DFT results

With ωB97X-D3(BJ), we obtain for gaseous SiH(NSi2H6)⁺ (doublet, cation of: (disilylamido)hydridosilicon) a zero point energy (ZPE) of 1.780 eV. With r2SCAN+rVV10, we obtain for a single Mo adatom on Mo(110) with Si in a quarter of its top layer (remark: this method missed its lab check on metal adatoms; the added element's arrangement is assumed) an energy of adsorption from the free atom (negative for stable adsorption) of -4.439 eV. With DD-RSH-CAM, we obtain for Ti on Mo's site in 2H-MoSe2 (P63/mmc) (remark: less sure for a partly filled d or f shell; this method missed its lab check) an ε(−1/−2) − Ev of 0.74 eV and an Ec − ε(−1/−2) of 0.65 eV. Calculations on polar orthorhombic Hf0.5Zr0.5O2 (space group Pca2₁) ((001) film at -1% biaxial strain, one quasi-random Hf16Zr16O64 cell, lowest unconstrained path found for polarization reversal in 32 formula units) with r2SCAN+rVV10 yield a cell volume per cation at the saddle point of 33.10 Å3 and a calculated band gap (at the transition state) of 4.7 eV. With rev-vdW-DF2//r2SCAN+rVV10, we obtain for BMe3 adsorbed on fluorinated α-Al2O3(0001), with 15.3 bridging F per nm² (coverage 0.73 per nm², intact) (remark: not checked against measurements) an energy of adsorption, negative when adsorption is favorable of -0.28 eV. With r2SCAN+rVV10, we obtain for Ru on Al's site in AlSb (F-43m) (remark: this charge state isn't settled) a minimum Ru–Sb interatomic distance in charge state -1 of 2.55 Å, an off-centre displacement of the Ru atom at charge -1 of 0.29 Å, a minimum Ru–Sb interatomic distance in charge state -2 of 2.59 Å and an off-centre displacement of the Ru atom at charge -2 of 0.02 Å. With r2SCAN+rVV10//rev-vdW-DF2, we obtain for the reaction Mo(CH3NCH2)(N(CH3)2)* → Mo(N(CH3)2)* + CH3NCH2* on Si-terminated Mo3Si(110) (remark: the same calculation in rev-vdW-DF2 missed its lab check) a transition-state energy relative to the adsorbed reactant of 1.23 eV. Calculations on a vacancy of Ga next to interstitial H in InGaZnO4 (P2/m) (Ga and Zn ordered in rows, charge -2, Cs symmetry, local vibrational mode: the highest of 3, mainly a stretch of O-H) with RPBE at r2SCAN's lattice yield a harmonic vibrational wavenumber of 3275 cm⁻¹.